First-principles data

Calculations on an O atom (in a molecule with no bond to the surface; bonded to C and Si; one of 3 alike) of intact adsorbed SiPh(OMe)3 on amorphous SiO2 with a surface Si-CH3 density of 4.1 nm⁻² (at a coverage of 0.69/nm²) with PBEsol ΔSCF on r2SCAN+rVV10 geometries (remark: its lab check passed, but had no case like this; one small patch, and a learned potential made the glass) yield an O 1s BE (vs. E_vac of the adsorbate-free surface, one-point calibration to experiment) of 537.08 eV and a ΔE_B(O 1s) relative to the substrate line of -0.22 eV.